Calculations on MnAlCl$_5$ (space group C2/c, monoclinic) with HSE06 yield a magnitude of the largest Mn magnetic moment within atomic spheres of 4.43 μ_B.
Calculations on Ni15AlSi4 (space group P4/mmm) with r2SCAN yield a μ_0M_s of 0.096 T and an electron spin polarisation at ε$_F$ of -69 %.
Calculations on Tl$_4$UPu$_3$Te$_8$ (space group R$\bar{3}$m, rhombohedral) with r²SCAN+rVV10 yield a magnetic moment per atom of 0.00 μB/atom.
Calculations on RbCdMnCl$_5$ (space group C2/c, monoclinic) with r²SCAN+U+rVV10 yield an electron effective mass m* of 0.59 m0.
Calculations on ScFePt$_2$ (space group P4/mmm, tetragonal) with r2SCAN yield a shear modulus of elasticity of 74.7 GPa, an elastic modulus of 196 GPa, a ν of 0.31, a crystal density of 13.3 g/cm³, a B of 176 GPa and a universal anisotropy index (5G_V/G$_R$ + K$_V$/K$_R$ − 6) of 0.25.
Calculations on CoMnV$_4$O$_{12}$ (space group P1, triclinic) with r²SCAN+U shifted to the HSE06 gap yield a refractive index for 589 nm light polarised at an angle of 4° to the a-axis of 2.15, a n(589 nm) at 47° from the b axis of 2.35 and a refractive index at 589 nm at 46° to the c axis of 2.38.
Calculations on V3Fe (space group Pm-3n) with r2SCAN yield a log-log slope of magnetic moment versus volume of 5.67 and a B of 182 GPa.
Calculations on K3Cr2VTe6 (space group C2/m) with r²SCAN+rVV10 yield a DOS at the Fermi level (SOC included) of 0.30 per eV per atom.
Calculations on CaPd$_7$Te$_2$ (space group I4/mmm, tetragonal) with r2SCAN yield a DOS at the Fermi level (SOC included) of 0.50 per eV per atom.
Calculations on Cs2Sc2HfS6 (space group C2/m) with r²SCAN+rVV10 shifted to the HSE06 gap yield a n$_∞$ of 2.29, an ε$_{inf}$ of 5.26, an index of refraction n for 589 nm light of 2.44, a long-wavelength birefringence of 0.152, a Δn(589 nm) of 0.215 and an Abbe value of 11.
With r2SCAN, we obtain for L10 PdHg a shear modulus of elasticity of 36.6 GPa, an elastic modulus of 100 GPa, a ν of 0.37, a crystal density of 14.6 g/cm³, a B of 130 GPa and a universal anisotropy index (5G_V/G$_R$ + K$_V$/K$_R$ − 6) of 0.61. When PdHg (P4/mmm) is measured, the density is 14.88 g/cm³ (potarite).
With r²SCAN+rVV10, we obtain for KTlPdBr$_4$ (space group Pmmm, orthorhombic) an electron effective mass m* of 0.77 m0.
Calculations on Hf2Se3 (space group R-3) with r2SCAN yield a DOS at the Fermi level (SOC included) of 0.35 per eV per atom.
Calculations on La3PdAu3 (space group Imm2) with r2SCAN yield a ⟨V$_{Bader}$⟩(La) of 23.2 Å3, a ⟨V$_{Bader}$⟩(Pd) of 23.8 Å3 and a ⟨V$_{Bader}$⟩(Au) of 30.0 Å3.
With r2SCAN, we obtain for Mn$_3$SiC (space group Cmcm, orthorhombic) an unscreened free-electron (Drude) plasma energy of 3.27 eV, a lowest principal unscreened plasma frequency of 2.40 eV, a lowest-energy plasmon of 21.95 eV, an opaque-surface solar absorptance α$_{sol}$ of 46 %, a daylight transmission at 10 nm thickness of 24 % and a width of the photon-energy range with hyperbolic dispersion of 0.00 eV.
Calculations on Na$_3$VSiO$_4$(BO$_3$) (space group P2$_1$/m, monoclinic) with r²SCAN+U yield a ⟨V$_{Bader}$⟩(Na) of 8.6 Å3, a ⟨V$_{Bader}$⟩(V) of 6.9 Å3, a ⟨V$_{Bader}$⟩(Si) of 2.8 Å3, a ⟨V$_{Bader}$⟩(B) of 1.8 Å3 and a ⟨V$_{Bader}$⟩(O) of 16.2 Å3.
Calculations on YSeI (space group Pmmn, orthorhombic) with r²SCAN+rVV10 yield an average QTAIM charge of Y of 1.97 e, an average QTAIM charge of Se of -1.31 e and an average QTAIM charge of I of -0.66 e.
With r²SCAN+U+rVV10, we obtain for TlVI$_4$ (space group P$\bar{1}$, triclinic) a ⟨V$_{Bader}$⟩(Tl) of 33.1 Å3, a ⟨V$_{Bader}$⟩(V) of 11.9 Å3 and a ⟨V$_{Bader}$⟩(I) of 43.8 Å3.
Calculations on Hg4CdAs2I4 (space group P21) with r²SCAN+rVV10 yield a cell volume per atom of 34.2 Å³ per atom.
With r2SCAN, we obtain for Ba$_4$B$_2$ON$_4$ (space group Cmce, orthorhombic) a r²SCAN energy gap without spin-orbit interaction of 3.24 eV.
With r2SCAN, we obtain for Ta$_3$RuRh$_2$ (space group Imma, orthorhombic) a Ta–Ru nearest-neighbor distance of 2.72 Å and a Ta–Rh nearest-neighbor distance of 2.75 Å.
With r2SCAN, we obtain for Pt$_6$AuZn (space group P4/mmm, tetragonal) a L* value of 87, a CIE a* of -1, a CIE b* of 5 and a metric chroma C*$_{ab}$ of 5.
With r2SCAN, we obtain for Co$_2$Pd$_3$ (space group R$\bar{3}$m, rhombohedral) an electronic density of states at the Fermi level N(E$_F$) of 0.97 per eV per atom.
Calculations on AgSb6Te10 (space group R-3m) with r²SCAN+rVV10 yield a L* value of 85, a CIE a* of 1, a CIE b* of -4 and a metric chroma C*$_{ab}$ of 4.
Calculations on YNi2Sn3 (space group I4/mmm) with r2SCAN yield a volume-normalized absorption cross section of a small nanosphere in water (400–700 nm) of 15 μm²/μm³ and a volume-normalized absorption cross section of a small nanosphere in water (700–1350 nm) of 7.0 μm²/μm³.
Calculations on Fe2Zn (space group I41/amd) with r2SCAN yield a width of the photon-energy range with hyperbolic dispersion of 0.00 eV and an absorptive part ε$_2$ of the interband dielectric function averaged from 800 to 2500 nm of 44.
With r2SCAN, we obtain for Pd3Zn2Si (space group Cmmm) a width of the photon-energy range with hyperbolic dispersion of 0.00 eV and an absorptive part ε$_2$ of the interband dielectric function averaged from 800 to 2500 nm of 24.
Calculations on ZrRhPdIn (space group F$\bar{4}$3m, cubic) with r2SCAN yield a R at λ = 450 nm of 48 %, a R at λ = 550 nm of 44 %, a R at λ = 633 nm of 39 % and a R at λ = 650 nm of 39 %.
Calculations on W$_2$Mo$_3$Si$_3$ (space group Ibam, orthorhombic) with r2SCAN yield an unscreened free-electron (Drude) plasma energy of 3.48 eV, a lowest principal unscreened plasma frequency of 3.37 eV, a lowest-energy plasmon of 23.05 eV, an opaque-surface solar absorptance α$_{sol}$ of 38 %, a daylight transmission at 10 nm thickness of 20 % and a width of the photon-energy range with hyperbolic dispersion of 0.00 eV.
With r²SCAN+rVV10, we obtain for C9H6INO (space group P21/c) a ⟨V$_{Bader}$⟩(C) of 10.4 Å3, a ⟨V$_{Bader}$⟩(H) of 6.8 Å3, a ⟨V$_{Bader}$⟩(O) of 15.1 Å3, a ⟨V$_{Bader}$⟩(N) of 9.2 Å3 and a ⟨V$_{Bader}$⟩(I) of 41.1 Å3.
Calculations on LaY$_6$Sc$_2$ (space group P$\bar{6}$2m, hexagonal) with r2SCAN yield an electronic density of states at the Fermi level N(E$_F$) of 1.24 per eV per atom.
Calculations on PbCm$_2$Br$_2$ (space group P$\bar{3}$m1, trigonal) with r²SCAN+rVV10 yield an electron DOS mass m$_{de}$ of 0.75 m0, a CB effective density of states at room temperature of 1.6e+19 cm^-3, a gap to the next-higher conduction band in the same spin channel of 0.00 eV, a hole effective mass m$_p$* of 1.1 m0, a hole DOS mass m$_{dh}$ of 1.9 m0 and a N$_v$ at room temperature of 6.4e+19 cm^-3.